Calculated properties

compound & symmetry & functional & result \\
\hline
orthorhombic NiRh2Pt5 & #69 & r2SCAN & elastic constant C44 119 GPa; elastic constant C55 61.5 GPa; elastic constant C66 123 GPa \\
rhombohedral InVF6 & #148 & r2SCAN+U & elastic constant C15 5.3 GPa \\
monoclinic LaFeAl & #12 & r2SCAN & elastic constant C46 5.8 GPa \\
Ca2Ti3O8 & C2/m & r2SCAN & elastic constant C46 -4.1 GPa \\
La2NiAu & Pmc21 & r2SCAN & elastic constant C11 87.3 GPa; elastic constant C12 59.1 GPa; elastic constant C13 53.9 GPa; elastic constant C22 88.5 GPa; elastic constant C23 60.1 GPa; elastic constant C33 83.5 GPa \\
monoclinic Bi3GaO6 & #14 & r2SCAN & elastic constant C44 46.0 GPa; elastic constant C55 66.7 GPa; elastic constant C66 49.4 GPa; elastic constant C15 -9.0 GPa; elastic constant C25 -5.3 GPa; elastic constant C35 23.4 GPa \\
LaPO4 & P21/c & r2SCAN & elastic constant C46 -12.2 GPa \\
tetragonal Sr2AgAu3Ge4 & #115 & r2SCAN & elastic constant C11 111 GPa; elastic constant C12 46.5 GPa; elastic constant C13 69.4 GPa; elastic constant C33 118 GPa; elastic constant C44 22.2 GPa; elastic constant C66 24.5 GPa \\